Computed values

When a neutral Nb-on-Mo antisite in TiNbMo2N4 in P-6m2 (32-atom cell) is calculated with DFT-PBEsol, the average outward displacement of the defect's nearest neighbors is 0.018 angstrom and the displacement d_max of the most displaced host atom is 0.021 angstrom.
We ran DFT (r2SCAN) on neutral Zr_Os in trigonal AsOsZr in No. 157 (27-atom cell) and found that its average outward displacement of the defect's nearest neighbors is 0.055 angstrom and its displacement d_max of the most displaced host atom is 0.372 angstrom.